DFT results

Task: estimate the DD-r2SCANH with spin-orbit coupling result for InPSe₂S₂ [P1, #1].
Answer: calculated bandgap energy 3.27 eV

Task: estimate the DFT-HSE06 result for La3Ga5O12 [Pm].
Answer: calculated bandgap energy 4.50 eV

Task: estimate the DFT-r2SCAN result for Sr₅Sm₂Rh [R3̄m, #166] (remark: 4f levels left out).
Answer: calculated bandgap energy 0.00 eV

Task: estimate the DFT-HSE06 result for CeHf₃O₈ [P1̄, #2].
Answer: calculated bandgap energy 4.06 eV

Q: What does DFT-HSE06 give for RbBiO₂ [Pbcn, #60]?
A: The calculated bandgap energy is 3.76 eV.

Task: estimate the DFT-HSE06 result for cubic Mg₂Ge.
Answer: calculated bandgap energy 0.52 eV
Measurements on Mg2Ge (Fm-3m) find a band gap of 0.57 eV.

Task: estimate the HSEsol result for La₂YTa₂NbO₁₂ [C2/c, #15].
Answer: calculated bandgap energy 5.35 eV

Task: estimate the r2SCAN+rVV10 result for BaKrF₈ [P422, #89].
Answer: calculated bandgap energy 1.61 eV

Task: estimate the DFT-HSE06 result for Mg₇Mn₃V₃O₁₃ [R3, #146].
Answer: calculated bandgap energy 2.44 eV

Task: estimate the DFT-r2SCAN result for InSnF₆ [R3̄, #148].
Answer: calculated bandgap energy 0.00 eV

Q: What does DFT-HSE06 give for AcN [Fm3̄m, #225]?
A: The calculated bandgap energy is 0.50 eV.

Task: estimate the r2SCAN+rVV10 result for KDyTe2 [R-3m] (remark: 4f levels left out).
Answer: calculated bandgap energy 1.55 eV